initially bare TiN(100), then modified (N replaced by 2 O: 1.4 per nm²), recoil ejection of O from the surface, one trajectory with 8.362 eV imparted along the outward normal to the topmost atom, O, held to the surface by 1 O-Ti bond, 0.71 nm² surface cell at 0 K
functional: r2SCAN molecular dynamics
instantaneous Ek of O in the surface-normal direction at 5.7 fs: 5.74 eV
instantaneous Ek of O in the surface-normal direction at 13.02 fs: 3.35 eV
instantaneous Ek of O in the surface-normal direction at 20.68 fs: 2.27 eV
instantaneous Ek of O in the surface-normal direction at 32.07 fs: 1.44 eV
instantaneous Ek of O in the surface-normal direction at 46.01 fs: 1.05 eV
instantaneous Ek of O in the surface-normal direction at 59.14 fs: 0.87 eV

(101) surface of α-cristobalite (SiO2) with 4.9 F nm⁻², recoil ejection of O from the surface, kick 25° from the outward normal at a random open azimuth to the O atom, which has 2 O-Si bonds to the surface and lies 1.42 Å below the highest atom, 1.63 nm² cell at 0 K, one trajectory after a recoil of 14.03 eV
functional: r2SCAN molecular dynamics
instantaneous Ek of O in the surface-normal direction at 57.24 fs: 1.33 eV